Compound & Case & Functional & Remark & Result \\
\hline
the aqueous cleavage of the Sb-O bond of Sb(OH)2-OSb(OH)2 (a cluster model of the native oxide of a III-V compound of Sb) by HF2⁻ & 3 further explicit waters, etchant at 1 mol/L, an alternative to the lowest path found, associative path & ωB97M-V/SMD//B3LYP-D4 & this method missed its lab check; rough, as a constrained structure stands in for a saddle & maximum Gibbs energy rise from the reactants or any minimum to a later transition state at 25 °C 34.5 kJ/mol \\
the aqueous cleavage of the Ge-O bond of Ge(OH)F2-OGe(OH)3 (a cluster model of GeO2) by HF & 3 further explicit waters, etchant at 1 mol/L, associative path & ωB97M-V/C-PCM//B3LYP-D4 & this method missed its lab check & Gibbs energy of activation at 25 °C taken as the largest increase from the reactants or any preceding minimum on or off the reaction path 50.8 kJ/mol; per-bond log10 TST rate (rate in s⁻¹) for 1 M etchant at T = 25 °C 3.9 \\
attack of H₃PO₄(aq) that breaks the Si–N bond of Si(NHSiH₃)F₂-NHSiH₃ (a cluster representing silicon nitride) & 3 additional explicit water molecules, 1 M etchant, associative mechanism & r²SCAN-D4/SMD//B3LYP-D4 & this method missed its lab check; ωB97M-V's Si-N barriers are far below those from measured etch rates & maximum Gibbs energy rise from the reactants or any minimum to a later transition state at 25 °C 28.7 kJ/mol; per-bond log10 TST rate (rate in s⁻¹) for 1 M etchant at T = 25 °C 7.8 \\
HF-mediated Si–N bond breaking with H₃O⁺ participation in the Si(NH₂)₃-NHSiF₃ cluster model of SiN_x in aqueous media & 3 additional explicit water molecules, 1 M preassociated etchant, associative pathway & r²SCAN-D4/SMD//B3LYP-D4 & this method missed its lab check; probably overstates the barrier, as another protonated group would leave first; ωB97M-V's Si-N barriers are far below those from measured etch rates & maximum Gibbs energy rise from the reactants or any minimum to a later transition state at 25 °C 75.5 kJ/mol; common logarithm of the transition-state theory (TST) rate per bond per second with 1 molar pre-associated etchant at 25 °C -0.4 \\
aqueous cleavage of the Si-O bond of SiF2-O in the ring SiF2O(SiH2O)2 (a cluster model of strained SiO2) by water & model with 3 extra explicit waters, reacting associatively in pure water & r²SCAN-D4/SMD//B3LYP-D4 & this method missed its lab check & maximum Gibbs energy rise from the reactants or any minimum to a later transition state at 25 °C 35.6 kJ/mol; log10(k_Eyring/s⁻¹) per bond at 25 °C in pure water 6.6 \\
aqueous cleavage of the Si-Si bond of Si(AsH2)(SiH3)(OH)-SiH3 (a cluster model of silicon with arsenic) by HF2⁻ & 3 additional explicit water molecules, 1 M etchant, associative mechanism & PBE0-D3(BJ)/SMD//B3LYP-D4 & this method missed its lab check & maximum Gibbs energy rise from the reactants or any minimum to a later transition state at 25 °C 76.9 kJ/mol; per-bond log10 TST rate (rate in s⁻¹) for 1 M etchant at T = 25 °C -0.7 \\
HF₂⁻-mediated Ti–O bond breaking with NH₄⁺ participation in the TiO₂ model compound Ti(OH)₃-OTi(OH)₃ in water & extra explicit H2O: 3, etchant: 1 mol/L, preassociated, pathway: metal binds incoming ligand first & ωB97M-V/C-PCM//B3LYP-D4 & this method missed its lab check; the metal has fewer neighbors than in many solids, so may react far more easily than its film; the metal may hold too few waters; ωB97M-V's barriers on metals are below measured ones; forms with a further bridge, which can be much lower, were left out & maximum Gibbs energy rise from the reactants or any minimum to a later transition state at 25 °C 43.8 kJ/mol; common logarithm of the transition-state theory (TST) rate per bond per second with 1 molar pre-associated etchant at 25 °C 5.1 \\
aqueous cleavage of the Si-O bond of SiH2(OSiH3)-OSiH3 (a cluster model of hydrogen silsesquioxane) by water (helped by H3PO4) & 3 additional explicit water molecules, 1 M etchant, associative mechanism & ωB97M-V/SMD//B3LYP-D4 & this method missed its lab check & maximum Gibbs energy rise from the reactants or any minimum to a later transition state at 25 °C 81.5 kJ/mol; per-bond log10 TST rate (rate in s⁻¹) for 1 M etchant at T = 25 °C -1.5; log10 k_Eyring (second order, per bond, k in L mol⁻¹ s⁻¹, dilute limit, 25 °C) -1.5 \\
H₃O⁺-mediated Ge–Si bond hydrolysis in GeH₂(SiH₃)–SiH₃ (SiGe cluster model) in aqueous solution & explicit solvation by 3 extra waters, 1 molar etchant, direct channel, not via an adduct & ωB97M-V/SMD//B3LYP-D4 & this method missed its lab check; ωB97M-V's barriers for Ge and SiGe are far above those from measured etch rates & maximum Gibbs energy rise from the reactants or any minimum to a later transition state at 25 °C 204.9 kJ/mol; per-bond log10 TST rate (rate in s⁻¹) for 1 M etchant at T = 25 °C -23.1; log10 k_Eyring (second order, per bond, k in L mol⁻¹ s⁻¹, dilute limit, 25 °C) -23.1 \\
the aqueous cleavage of the Si-Ge bond of SiH2(OH)-Ge(SiH3)3 (a cluster model of SiGe) by water & 3 further explicit waters, in pure water, an alternative to the lowest path found, direct path with no adduct & LC-ωPBE-D3(BJ)/SMD//B3LYP-D4 & this method missed its lab check; ωB97M-V's barriers for Ge and SiGe are far above those from measured etch rates & maximum Gibbs energy rise from the reactants or any minimum to a later transition state at 25 °C 70.0 kJ/mol \\
aqueous-phase Si–Br scission of SiH₃-Br by the OH⁻ ion & explicit solvation by 3 extra waters, 1 molar etchant, direct channel, not via an adduct & PBE0-D3(BJ)/SMD//B3LYP-D4 & this method missed its lab check; rough, as its top isn't a saddle & maximum Gibbs energy rise from the reactants or any minimum to a later transition state at 25 °C 31.4 kJ/mol; per-bond log10 TST rate (rate in s⁻¹) for 1 M etchant at T = 25 °C 7.3 \\
the aqueous cleavage of the Si-O bond of SiF3-OSi(OH)3 (a cluster model of SiO2) by HF2⁻ & 3 further explicit waters, etchant at 1 mol/L, an alternative to the lowest path found, associative path & ωB97M-V/C-PCM//B3LYP-D4 & this method missed its lab check & maximum Gibbs energy rise from the reactants or any minimum to a later transition state at 25 °C 25.0 kJ/mol \\